First-principles data

According to DFT-r2SCAN, the (331) surface of Ru2NbAl (Fm-3m) has a work function of 4.39 eV.
According to r2SCAN+U, the H interstitial in orthorhombic CeGaO3 (Pnma, no. 62) (remark: may include the filling of a band) has a single-atom hydrogen binding energy in the host of -2.87 eV.
At the r2SCAN+U level, trigonal Ba2Sr3V3O13 (P-3, no. 147) shows a theoretical density of 4.40 g/cm3 and an E_hull (compound itself excluded from the hull) of 19 meV per atom.
According to DFT-r2SCAN, tetragonal Sr5BiP2F (I4/mcm, no. 140) has a compression modulus of 43 GPa.
At the DFT-HSE06 level, Rb2SiO3 (Cmce) shows a calculated direct band gap of 5.02 eV, a theoretical density of 3.61 g/cm3 and an E_hull (compound itself excluded from the hull) of 17 meV per atom.
At the a search for hops corrected in HSE06 (with a learned potential, which alone relaxed some or all structures) level, Pt2Sc2O7 (Fd-3m) (ion: Cu, by: interstitial, directions: 1) shows a HSE06-calculated migration energy E_m of Cu_i along the easiest route of 2.17 eV.
At the DFT-r2SCAN level, orthorhombic RbCu2PaS4 (Cmcm, no. 63) shows an average volume per atom of 24.5 Å³ per atom.
At the DFT-r2SCAN level, rhombohedral Ba3Cr2S6 (R-3c, no. 167) shows a maximum on-site magnetic moment of 2.78 Bohr magnetons, a saturation magnetisation μ_0M_s of 0.00 T and a min(E_non-FM) − E_FM of -23.2 meV per magnetic atom.
According to HSEsol, monoclinic PbIn16Se7S16 (Cm, no. 8) has a ΔH_f of -0.59 eV/atom.
According to DFT-HSE06, orthorhombic Ir2SiO6 (Cmmm, no. 65) has a calculated energy gap of 0.00 eV.
At the DFT-r2SCAN level, monoclinic NiPd2Te4 (C2/m, no. 12) shows an average volume per atom of 22.2 Å³ per atom.
According to the study of a defect (r2SCAN, against HSE06's band edges), the Cu interstitial in monoclinic Tm2YSiO5N (Cc, no. 9) has an energy of formation of the defect with the Fermi energy at the gap centre, in the growth limit that favours it of 3.25 eV and a formation energy of interstitial Cu at mid-gap, referenced to elemental Cu of 3.25 eV.